First-principles data

Task: estimate the r2SCAN result for the barium tin lead oxide Ba$_2$SnPb$_3$O$_6$ (space group P1).
Answer: density 7.100 g/cm³, mean distance to the nearest neighbour 2.219 Å, lattice constant a 5.801 Å, lattice constant b 6.222 Å, lattice constant c 8.106 Å and mean distance from Sn to its 3 nearest neighbours 2.065 Å

Task: estimate the HSE06 result for Cs$_2$SrSn$_2$SeS$_3$ (space group Cm).
Answer: density 4.197 g/cm³, mean distance to the nearest neighbour 2.819 Å, lattice constant a 18.39 Å, lattice constant b 4.198 Å, lattice constant c 8.857 Å and β of the conventional cell 117.6 °

Task: estimate the PBEsol result for intermetallic La$_4$AlGa$_3$ (space group Cm).
Answer: density 6.112 g/cm³, mean distance to the nearest neighbour 2.882 Å, lattice constant a 8.948 Å, lattice constant b 8.388 Å, lattice constant c 6.161 Å and β of the conventional cell 111.5 °

Q: What does r2SCAN give for W3Nb (space group Ama2)?
A: The density is 16.11 g/cm³, the mean distance to the nearest neighbour is 2.618 Å, the lattice constant a is 5.113 Å, the lattice constant b is 7.208 Å, the lattice constant c is 7.210 Å and the mean distance from the Nb site to its 14 nearest neighbours is 2.966 Å.

Q: What does r2SCAN give for ZrAlSe (space group P4/nmm)?
A: The density is 5.488 g/cm³, the mean distance to the nearest neighbour is 2.720 Å, the lattice constant a is 3.704 Å, the lattice constant c is 8.698 Å and the mean distance from the Al site to its 4 nearest neighbours is 2.619 Å.

Q: What does r2SCAN give for the vanadium silicide VSi (space group P2$_1$3)?
A: The density is 5.013 g/cm³, the mean distance to the nearest neighbour is 2.378 Å, the lattice constant a is 4.713 Å and the mean distance from the V site to its 13 nearest neighbours is 2.697 Å.

Task: estimate the r2SCAN result for the aluminum sulfide Al$_2$S$_3$ (space group C2/m).
Answer: density 2.770 g/cm³, mean distance to the nearest neighbour 2.362 Å, lattice constant a 6.028 Å, lattice constant b 10.43 Å, lattice constant c 6.093 Å and β of the conventional cell 110.0 °
In experiments on Al2S3 (β, P63mc), the density is 2.47 g/cm³.

Q: What does r2SCAN give for the niobium arsenide Nb$_2$As (space group I4/mmm)?
A: The density is 8.373 g/cm³, the mean distance to the nearest neighbour is 2.652 Å, the lattice constant a is 3.849 Å, the lattice constant c is 13.96 Å and the mean distance from the Nb site to its first shell of neighbours is 2.734 Å.

Q: What does r2SCAN give for CGeSi$_4$ (space group Imm2)?
A: The density is 3.252 g/cm³, the mean distance to the nearest neighbour is 2.176 Å, the lattice constant a is 3.595 Å, the lattice constant b is 3.606 Å, the lattice constant c is 15.52 Å and the mean distance from the C site to its 4 nearest neighbours is 2.057 Å.

Q: What does r2SCAN give for LaCN$_2$I (space group P2$_1$/m)?
A: The density is 5.411 g/cm³, the mean distance to the nearest neighbour is 1.914 Å, the lattice constant a is 5.505 Å, the lattice constant b is 4.180 Å, the lattice constant c is 8.256 Å and the β of the conventional cell is 98.87 °.

Task: estimate the r2SCAN+D3(BJ) result for GeS$_2$ (space group P6$_3$mc).
Answer: density 3.836 g/cm³, mean distance to the nearest neighbour 2.402 Å, lattice constant a 3.407 Å, lattice constant c 11.78 Å and mean distance from the Ge site to its 6 nearest neighbours 2.402 Å
When GeS2 (phase not stated) is measured, the density is 2.94 g/cm³ (287 K).

Task: estimate the PBEsol result for intermetallic CuInAg (space group P2$_1$/m).
Answer: density 9.623 g/cm³, mean distance to the nearest neighbour 2.695 Å, lattice constant a 4.154 Å, lattice constant b 4.184 Å, lattice constant c 6.044 Å and β of the conventional cell 109.9 °

Task: estimate the r2SCAN result for the hafnium zirconium silicide Hf$_3$ZrSi$_2$ (space group Fmm2).
Answer: density 10.08 g/cm³, mean distance to the nearest neighbour 2.733 Å, mean distance from Hf to its 15 nearest neighbours 3.179 Å and mean distance from Zr to its 15 nearest neighbours 3.181 Å

Task: estimate the PBEsol result for LaScO$_2$Te (space group I4mm).
Answer: density 6.114 g/cm³, mean distance to the nearest neighbour 2.415 Å, lattice constant a 3.879 Å, lattice constant c 12.40 Å and mean distance from the Sc site to its 4 nearest neighbours 2.108 Å

Q: What does r2SCAN give for anatase-type SnO$_2$?
A: The density is 6.102 g/cm³, the mean distance to the nearest neighbour is 2.058 Å, the lattice constant a is 4.005 Å, the lattice constant c is 10.23 Å and the mean distance from the Sn site to its 6 nearest neighbours is 2.066 Å.
Experiment gives SnO2 (cassiterite, P42/mnm) a density of 6.9 g/cm³ (average for mineral).

Q: What does PBEsol give for CdGaSbSe (space group R3m)?
A: The density is 5.602 g/cm³, the mean distance to the nearest neighbour is 2.556 Å, the lattice constant a is 4.308 Å, the lattice constant c is 21.19 Å and the mean distance from the Se site to its 4 nearest neighbours is 2.619 Å.

Q: What does r2SCAN give for the vanadium molybdenum aluminum carbide VMo$_2$AlC$_2$ (space group P6$_3$/mmc)?
A: The density is 6.920 g/cm³, the mean distance to the nearest neighbour is 2.213 Å, the lattice constant a is 2.962 Å, the lattice constant c is 18.55 Å and the mean distance from the V site to its 6 nearest neighbours is 2.094 Å.

Task: estimate the r2SCAN result for intermetallic ZrNbAl$_6$ (space group Cmmm).
Answer: density 4.336 g/cm³, mean distance to the nearest neighbour 2.733 Å, lattice constant a 5.487 Å, lattice constant b 8.786 Å, lattice constant c 5.497 Å and mean distance from the Zr site to its 12 nearest neighbours 2.874 Å

Task: estimate the r2SCAN+rVV10 result for the strontium copper iodide Sr$_2$CuI$_6$ (space group C2/m).
Answer: density 5.185 g/cm³, mean distance to the nearest neighbour 2.987 Å, lattice constant a 13.83 Å, lattice constant b 4.533 Å, lattice constant c 10.23 Å and β of the conventional cell 93.20 °

Q: What does HSE06 give for Sr$_3$OSe$_2$ (space group P$\bar{3}$m1)?
A: The density is 4.700 g/cm³, the mean distance to the nearest neighbour is 2.910 Å, the lattice constant a is 4.148 Å, the lattice constant c is 10.36 Å and the mean distance from the Se site to its 6 nearest neighbours is 3.056 Å.

Task: estimate the PBEsol result for FeAl2 (space group Fmmm).
Answer: density 4.142 g/cm³, mean distance to the nearest neighbour 2.447 Å, lattice constant a 5.160 Å, lattice constant b 8.247 Å, lattice constant c 8.277 Å and mean distance from the Al site to its 15 nearest neighbours 3.002 Å

Task: estimate the r2SCAN result for Cd$_2$SeO (space group P$\bar{4}$m2).
Answer: density 6.087 g/cm³, mean distance to the nearest neighbour 2.346 Å, mean distance from Se to its 4 nearest neighbours 2.618 Å and mean distance from O to its 4 nearest neighbours 2.255 Å

Task: estimate the PBEsol result for In2BiS (space group R-3m).
Answer: density 7.585 g/cm³, mean distance to the nearest neighbour 2.894 Å, lattice constant a 3.991 Å, lattice constant c 22.41 Å and mean distance from the S site to its 6 nearest neighbours 2.816 Å

Q: What does r2SCAN give for the lanthanum silicide La$_2$Si$_3$ (space group Imm2)?
A: The density is 4.765 g/cm³, the mean distance to the nearest neighbour is 2.673 Å, the lattice constant a is 4.017 Å, the lattice constant b is 4.349 Å, the lattice constant c is 14.44 Å and the mean distance from the La site to its first shell of neighbours is 3.201 Å.